DFT results

| formula | space group | theory | highest polar longitudinal frequency [cm-1] |
|---|---|---|---|
| Cd2SiO4 | Fddd | r2SCAN meta-GGA | 971 |
| SnBeAsP | I212121 | r2SCAN meta-GGA | 560 |
| stannite copper zinc silicon sulfide | I-42m | r2SCAN meta-GGA | 528 |
| AgTaP4O13 | P212121 | r2SCAN meta-GGA | 1336 |
| Bi2PtRuZr2 | I-42d | r2SCAN meta-GGA | 230 |
| Al2SbAs | I-42d | r²SCAN and r²SCAN+rVV10 | 371 |
| MgCu2SiS4 | I-42m | r2SCAN meta-GGA | 543 |
| CuMgLaP2 | P3m1 | r2SCAN meta-GGA | 403 |
| LiCaUF8 | I-4 | r²SCAN+U and HSE06 | 560 |
| Sn2CaS5 | Pmmn | r²SCAN and r²SCAN+rVV10 | 427 |
| TmBi2O4I | P4/mmm | r2SCAN meta-GGA | 530 |
| MgMnTiP3O12 | Cc | PBEsol+U | 1236 |